Computed values

When BaMg2Pt (Cmcm) is calculated with r²SCAN+rVV10, the rigidity modulus is 22 GPa and the Young's modulus is 55 GPa.
When Ba$_{3}$IrO$_{9}$RuZn (P$\bar{3}$m1, No. 164) is calculated with r²SCAN+rVV10, the rigidity modulus is 54 GPa and the Young's modulus is 141 GPa.
We ran r²SCAN+rVV10 on BaLa4As2Se2S (I4/mmm) and found that its rigidity modulus is 38 GPa and its Young's modulus is 96 GPa.
When CdO$_{3}$V (P2$_{1}$/c, No. 14) is calculated with r²SCAN+U, the rigidity modulus is 94 GPa and the Young's modulus is 244 GPa.
We ran r2SCAN on C$_{7}$Sc$_{4}$Zr$_{4}$ (I4/mmm, No. 139) and found that its rigidity modulus is 125 GPa and its Young's modulus is 303 GPa.
When BrC$_{4}$Hf$_{2}$NSc$_{4}$ (P$\bar{3}$m1, No. 164) is calculated with r2SCAN, the rigidity modulus is 102 GPa and the Young's modulus is 248 GPa.
When CsGeHf$_{2}$Te$_{2}$ (P6$_{3}$/mmc, No. 194) is calculated with r²SCAN+rVV10, the rigidity modulus is 33 GPa and the Young's modulus is 83 GPa.
We ran r2SCAN on Cu$_{2}$NiSr$_{3}$ (Cmcm, No. 63) and found that its rigidity modulus is 17 GPa and its Young's modulus is 43 GPa.
When GeMoO5 (P4/n) is calculated with r²SCAN+rVV10, the rigidity modulus is 47 GPa and the Young's modulus is 109 GPa.
We ran r2SCAN on Cl$_{6}$GaKNaRb (P2$_{1}$, No. 4) and found that its rigidity modulus is 8 GPa and its Young's modulus is 20 GPa.
We ran r2SCAN on NaSrPd4Si4 (P4mm) and found that its rigidity modulus is 27 GPa and its Young's modulus is 75 GPa.
When GaO$_{5}$SiV (Pnma, No. 62) is calculated with r2SCAN, the rigidity modulus is 65 GPa and the Young's modulus is 171 GPa.